Simulation summary

* hexagonal wurtzite Al$_{0.67}$Sc$_{0.33}$N(0001) slab between the Ti-terminated (111) surfaces of two TiN electrodes shorted together, 8 cation planes thick, ordered alloy with zigzag chains of the rarer cation, rock-salt TiN strained to fit the film, abrupt single-domain model, with 1/3 N removed for each outermost cation at its top interface, at the top electrode: TASK on r2SCAN+rVV10 geometries (remark: the same calculation in r2SCAN+rVV10 missed its lab check; the electrode is strained by up to 5.6%; includes any change in the interface's bonding) ΔΦ$_B$ for electrons (P away from electrode − P toward electrode) -0.20 eV
* SiCl2 adsorbed on Si-terminated IrSi(011) (axes b < a < c): optB88-vdW//rev-vdW-DF2 (remark: the same calculation in rev-vdW-DF2 missed its lab check; some starts fell apart, so it may be short-lived) binding energy to the surface (negative if bound) -2.96 eV, formation energy E$_f$ with respect to gaseous HCl, SiH$_4$ and H$_2$ -3.22 eV
* interstitial F in amorphous InGaZnO4 of low density (5.24 g/cm³), at a site where it rests at charge -1 as a fluoride ion, with F bonded to Zn at 2.13 Å, Zn at 2.17 Å, In at 2.28 Å, Fermi level at the conduction band minimum, against ½F2: HISS (remark: a learned potential made the glass; not checked against measurements; one site in one model) ΔE$_f$ (charge -1) -3.73 eV
* rearranged form of fluorinated monoclinic HfO2(-111), with F, after replacing 4.6 O per nm² by 2 F each, removal of one surface atom as HfF4(g), 1.31 nm² cell: RPBE//r2SCAN+rVV10 (remark: not checked against measurements; a rebuilt layer, which a real surface needn't reach; an upper bound) removal energy at the easiest site found, with any ligands taken from the surface 0.99 eV
* gaseous VO(OH), name: hydroxooxovanadium: ωB97M-V without VV10//ωB97X-D3(BJ) (remark: not checked against measurements) static isotropic electronic polarizability α$_{iso}$ 5.61 Å^3
* zincite (ZnO), Mo replacing Zn, most favourable atomic arrangement for each defect charge: HSE06 (remark: not checked against measurements) ε(+3/+2) − E$_{VBM}$ at ΔV/V = -1.5% (hydrostatic) 1.009 eV, ε(+3/+2) − E$_{VBM}$ at ΔV/V = +1.5% (hydrostatic) 1.172 eV, defect level E(+3/+2) − E$_v$, (001) biaxial strain of -2% 0.970 eV, defect level E(+3/+2) − E$_v$, (001) biaxial strain of +2% 1.255 eV, thermodynamic transition level (+3/+2) relative to the valence band maximum, uniaxial stress along [100] giving -1% strain, energetically preferred orientation 1.057 eV, thermodynamic transition level (+3/+2) relative to the valence band maximum, uniaxial stress along [100] giving +1% strain, energetically preferred orientation 1.096 eV
* amorphous SiO2 with 4.1 F per nm², reaction MoCl5 → MoCl4* + Cl*, 1.45 nm² cell, gas at 10 Pa: transition-state theory on r2SCAN+rVV10 (remark: this method missed its lab check on sticking probabilities; one patch of a glass that a learned potential made; the slab has a lower form; with estimated vibrations) log10 of net reaction events per site per second at 150 °C, disregarding competing reactions -26.2, log10 of net reaction events per site per second at 250 °C, disregarding competing reactions -21.5, log10 of net reaction events per site per second at 350 °C, disregarding competing reactions -18.2, log10 of net reaction events per site per second at 450 °C, disregarding competing reactions -15.8
* reaction Ti(N(CH3)2)(NH2)(Cp)* → Ti(NH2)(Cp)* + N(CH3)2* on N/Ti-terminated TiN(100): r2SCAN+rVV10//rev-vdW-DF2 (remark: this method puts whole depositions too far uphill) reaction energy at infinite separation of the adsorbed species 0.95 eV
* hcp Ru(0001) roughened by 0.5 monolayer of its own atoms on random lattice sites and then with 7.9 O atoms per nm², deposited at random and annealed, mean of 2 samples, 101 Å² surface cell: r2SCAN mean Ru–O bond distance across the interface between added atoms and substrate 1.97 Å
* Si-terminated C40 TaSi2(10-11) with a flat, clean surface, cut with its top layer 0.50 Å above the next (Si/Ta) layer, primitive surface cell: PBEsol with spin–orbit coupling + Boltzmann transport (remark: the same calculation in r2SCAN missed its lab check on pure metals) 1 − p, with p the Fuchs specularity parameter (0 for specular reflection) 0.595, Δρ·d per surface, thick-film limit, averaged over current directions 24.03 μΩ cm nm, surface-scattering contribution to the resistivity–thickness product per surface, thick-film limit, current along [1-210] 16.37 μΩ cm nm, surface-scattering contribution to the resistivity–thickness product per surface, thick-film limit, current along [10-1-2] 31.70 μΩ cm nm, surface diffuseness 1 − p of the unrelaxed structure (0 = fully specular) 0.581, excess resistivity × film thickness per surface, thick-film limit, assuming completely diffuse surface scattering 40.36 μΩ cm nm
* CH$_3$CHOH(ads) → CH$_2$CHOH(ads) + H(ads) on the Mo(110) surface: rev-vdW-DF2 length of the breaking C-H bond in the transition state 1.55 Å, magnitude of the imaginary frequency at the transition state in the rigid-slab approximation 942 cm⁻¹, net Bader charge on the adsorbate in the activated complex -0.63 e, zero-point energy correction to the forward activation energy -0.15 eV
* cubic SrTiO$_3$, Zn replacing Sr: r2SCAN Bader charge of the Zn atom in charge state +2 1.36 e, Bader charge of the Zn atom in charge state 0 1.35 e
* Mn impurity at the fcc Cu Σ9 (221)[1-10] symmetric tilt GB, substituted for Cu, areal solute concentration 2.61 atoms/nm²: r2SCAN + Landauer transport (remark: this method missed its lab check on pure metals' clean boundaries; the functionals differ widely on the added resistance; what a magnetic solute adds depends strongly on the functional; may not be converged) change in specific resistance relative to the clean grain boundary 0.029 fΩ m², resistance-area product 0.279 fΩ m², R̄ 24.1 %, G/A (Landauer) 0.8650 ×10¹⁵ S/m²
* 4H-SiC (P6$_3$mc, no. 186), Co replacing Si, 4H polytype, charge -2, spin 3/2, on the hexagonal site of Si, about C3v symmetry, nucleus: C with 3 Si at 1.82 to 1.83 Å and 1 Co at 2.02 Å, 2.02 Å from the atom with the most spin, mean of 3 alike: r2SCAN on HSE06 geometries (remark: in a test radical the isotropic part was over 25% off the all-electron value) isotropic ¹³C hyperfine coupling constant 2.70 MHz, anisotropic ¹³C HFC A$_{aniso}$ (A∥ = A$_{iso}$ + 2A_aniso) 2.66 MHz
* IrAl (Pm-3m, no. 221), disorder due to antisite defects, chemical long-range order 0.51 on a scale from 0 for random to 1 for ordered, stationary atoms, mean over directions: LDA + Kubo-Greenwood on PBEsol geometries (remark: not checked against measurements; spin-orbit coupling, which is left out, would probably raise it; the lattice partly rebuilt itself on relaxing; a cell changed shape, which a film might not allow; not fully relaxed) residual (zero-temperature) resistivity 208 uOhm cm
* alpha-Al2O3 (R-3c), Si on Al's site next to a vacancy of O, charge -1: r2SCAN (remark: such values missed their lab check) initial-state O 1s ΔBE referenced to the defect-free host (1 atom, distance to defect center 2.0 Å, algebraic minimum over 2 nonequivalent sites at that distance) 0.26 eV, initial-state ΔE$_B$(O 1s) w.r.t. perfect crystal (one atom at r = 2.0 Å from defect center, higher-valued of 2 site types at this r) 0.33 eV, initial-state O 1s ΔBE referenced to the defect-free host (1 atom, distance to defect center 2.5 Å, algebraic minimum over 2 nonequivalent sites at that distance) -1.76 eV, initial-state ΔE$_B$(O 1s) w.r.t. perfect crystal (one atom at r = 2.5 Å from defect center, higher-valued of 2 site types at this r) -1.59 eV, O 1s E$_B$(defective) − E$_B$(pristine) in the initial-state picture for an atom 2.9 Å from the defect centre -0.35 eV, initial-state O 1s core-level binding energy shift relative to pristine bulk for an atom 3.0 Å from the defect center (3rd highest value among 3 inequivalent site types at that distance) -1.46 eV
* pristine Pt(111), tricarbonyl(1,3-cyclohexadiene)ruthenium adsorbed, 1.07 nm² supercell: transition-state theory on rev-vdW-DF2//r2SCAN+rVV10 (remark: this method missed its lab check on desorption; its electronic state is in doubt; the adsorbed molecule has a nearly broken bond) Arrhenius parameter E$_a$ of molecular desorption at 250 °C 2.46 eV, 150 °C rate constant for desorption as the intact molecule, as log10(k/s⁻¹) -9.2, 250 °C rate constant for desorption as the intact molecule, as log10(k/s⁻¹) -3.6, 350 °C rate constant for desorption as the intact molecule, as log10(k/s⁻¹) 0.2, 450 °C rate constant for desorption as the intact molecule, as log10(k/s⁻¹) 2.9
* cubic GaAs, Ti interstitial defect, most favourable atomic arrangement for each defect charge: HSE06 ΔV$_{rel}$ (q = +1, E$_F$ = E$_V$) 12.5 Å^3, relaxation volume at charge +1, Fermi level at the bottom of the conduction band 31.3 Å^3, slope of defect formation energy vs. (001) biaxial tensile strain, charge state +1, Fermi level at VBM -65 meV/%, dE^f/dε under [110] uniaxial tension, charge state +1, E$_F$ = E$_V$ -32 meV/%
* gaseous MoCp(CO)2⁺, triplet, cation of: dicarbonyl(cyclopentadienyl)molybdenum: ωB97X-D3(BJ) (remark: a ground state's spin is unsure) E$_{ZPE}$ 2.767 eV
* aqueous Si(NH$_2$)$_2$(OH)-OSiH$_3$ + H$_3$PO$_4$ reaction (Si–O cleavage, silicon oxynitride cluster model), 3 additional explicit H₂O, etchant at 1 mol L⁻¹, associative reaction path: ωB97M-V/C-PCM//B3LYP-D4 (remark: this method missed its lab check; in ωB97M-V/SMD it lies below a neighboring minimum, so is no barrier from that side) free energy of TS4 (2 hydrogen transfers) relative to the isolated reactants at 25 °C 6.1 kJ/mol
* reaction O2* → 2 O* on Mo/Si-terminated tetragonal MoSi2(110): RPBE//rev-vdW-DF2 (remark: it probably has a faster way to split; the saddle is mainly another motion than the bond's breaking) forward activation barrier from the adsorbed reactant 0.17 eV, E$_a$,app (from the gas-phase reactant) -1.92 eV
* wurtzite GaN (P63mc), As on N's site next to interstitial H, charge -1, Cs symmetry, local vibrational mode: the highest of 3, mainly a stretch of Ga-H: r2SCAN KE(defect H)/KE(mode) 0.98, polar angle θ of the displacement relative to c (defect H) 71 degrees
* atomic S on the unpassivated (-111) facet of m-ZrO$_2$, surface concentration 0.75E14 cm-2: ωB97M-V//r2SCAN+rVV10 (remark: not checked against measurements) ΔE$_{ads}$ (negative means binding) -2.67 eV
* gas-phase ion-pair formation e⁻ + ZrCl2(NMe2) → ZrCl2⁺ + NMe2⁻ + e⁻: r2SCAN-D4//ωB97X-D3(BJ) (remark: not checked against measurements) 0 K thermochemical threshold energy 10.76 eV
* Sn-substituted HfO$_2$ with the tetragonal P42/nmc structure and an Sn cation fraction of 25%, cell and ions relaxed to zero stress, single Hf$_{24}$Sn$_8$O$_{64}$ SQS cell: r2SCAN+rVV10 (remark: not checked against measurements; the tetragonal cell is distorted, and is tetragonal only on average) ⟨ε$_∞$⟩ 4.61
* gaseous RhCl(CO)3, name: tricarbonylchlororhodium: ωB97M-V//ωB97X-D3(BJ) Rh 4d contribution to the hole orbital after ionisation without geometry relaxation 82 %, Rh 5s contribution to the hole orbital after ionisation without geometry relaxation 12 %, RMS radius of the orbital vacated by vertical ionization 1.2 Å
* 180° domain wall on (110) in ferroelectric orthorhombic Pca2_1 Hf$_{0.5}$Zr$_{0.5}$O$_2$ with Si substituted for Hf at the wall, with the tetragonal pattern reversed and the polar layers in register, cations ordered in planes that alternate along c, charge 0, defect at (0.5, 0.5, 0) of the non-polar parent's cell, one defect per 74 Å² of wall, wall moving with oxygen crossing the cation plane: PBEsol on r2SCAN+rVV10 geometries (remark: not checked against measurements; depends on the cell's width) energy barrier for moving the defect-free domain wall over the same wall area 0.256 eV
* acid dissociation [Zr(O$_2$)(OH)$_2$(H$_2$O)$_2$] ⇌ [Zr(O$_2$)(OH)$_3$(H$_2$O)]⁻ + H⁺ in water, ligand, in any protonation state: peroxide: DLPNO-CCSD(T)/CBS//B3LYP-D4 plus ωB97M-V/SMD solvation with no outer waters and a literature proton hydration energy (remark: the same calculation in ωB97M-V/SMD missed its lab check; the method's mean absolute error on like measurements is 4.4 log units) acidity constant pK_a at 25 °C 8.7
* WO$_2$/W(110) adsorption system: detailed balance with unit sticking on RPBE//rev-vdW-DF2 (remark: the same calculation in rev-vdW-DF2 missed its lab check on binding energies) log10 of the desorption rate constant in s⁻¹ at 200 °C -38.1, log10 of the desorption rate constant in s⁻¹ at 300 °C -28.4, log10 of the desorption rate constant in s⁻¹ at 400 °C -21.6
* missing O atom near the interface of amorphous Al$_2$O$_3$ with amorphous InGaZn$_4$O$_7$, d = 1.4 Å from interface 2 into a-InGaZn$_4$O$_7$, first shell 2 In / 2 Zn, E$_F$ = E$_V$ (a-InGaZn$_4$O$_7$), μ ref. O$_2$ molecule: HISS (remark: one site in one model; not converged with the cell's size; a lower structure may be missing; not checked against measurements) ΔE$_f$, charge state +2 -1.59 eV
* dissociative electron capture by gaseous RhHF$_2$ to give RhF$_2$⁻ and atomic hydrogen: B2GP-PLYP-D3(BJ)//ωB97X-D3(BJ) (remark: not checked against measurements) 0 K thermochemical threshold energy -0.66 eV
* isolated Ir adatom on a monolayer of Rh grown pseudomorphically on Ir(111): r2SCAN+rVV10 (remark: the added element's arrangement is assumed) shortest distance to an Rh atom at the transition state of the lowest-barrier hop 2.38 Å, adatom height at the transition state of the easiest hop, relative to the clean surface's outermost atom 1.88 Å, Bader charge at the transition state of the lowest-barrier hop -0.15 e, absolute Hirshfeld spin moment of the adatom at the saddle point of the easiest hop 1.56 μ_B